Calculated properties

Cd4Hg2Se2Te3S (C2) by Stillinger-Weber (force field) => vt (polycrystal) 1.836 km/s, Debye temperature from elastic constants 196.0 K
FeRu3Al4 (P4/mmm) by HSE06 => vt (polycrystal) 3.538 km/s, Debye temperature from elastic constants 490.9 K
Hf2 N1 Ti1 (Immm) by PBEsol => vt (polycrystal) 2.788 km/s, Debye temperature from elastic constants 367.9 K
Al1 Ga1 S2 Te1 (Cc) by PBEsol => vt (polycrystal) 2.277 km/s, Debye temperature from elastic constants 256.1 K
Al4 Hg1 In3 Zn4 (I4mm) by PET-OMAD-S (machine-learned potential) => vt (polycrystal) 1.726 km/s, Debye temperature from elastic constants 217.2 K
Ba1 Ca5 O2 Si2 (Imm2) by PET-OMAD-S (machine-learned potential) => vt (polycrystal) 3.221 km/s, Debye temperature from elastic constants 380.2 K
Ge1 Mg2 O10 Si3 (P-1) by PBEsol => vt (polycrystal) 4.948 km/s, Debye temperature from elastic constants 758.8 K
Na2 S2 Se2 Si1 Zn1 (C2) by r2SCAN => vt (polycrystal) 2.044 km/s, Debye temperature from elastic constants 238.0 K
Ca4 S1 Se7 Sn2 (Pm) by SevenNet-0 (machine-learned potential) => vt (polycrystal) 1.923 km/s, Debye temperature from elastic constants 214.2 K
Br2 F2 K1 Rb1 (Cmcm) by PBEsol => vt (polycrystal) 1.487 km/s, Debye temperature from elastic constants 170.2 K
Ba2 Ga1 Te4 (P21/m) by PBEsol => vt (polycrystal) 1.576 km/s, Debye temperature from elastic constants 159.6 K
Sn3GeSe8 (C2) by PBEsol => vt (polycrystal) 1.269 km/s, Debye temperature from elastic constants 135.8 K, hole effective mass (harmonic mean over directions) 0.356 m_0
CdSbO2Cl (P21/m) by PBEsol => vt (polycrystal) 1.850 km/s, Debye temperature from elastic constants 237.3 K
Fe1 Ga3 Mn3 Ni3 Ru2 (Imm2) by PET-OMat-S (machine-learned potential) => vt (polycrystal) 2.925 km/s, Debye temperature from elastic constants 418.8 K
Ag1 Ga2 Na1 Te4 (I-4) by PBEsol => vt (polycrystal) 1.258 km/s, Debye temperature from elastic constants 133.9 K
B2 C1 Mg2 (C2/m) by r2SCAN => vt (polycrystal) 3.441 km/s, Debye temperature from elastic constants 487.8 K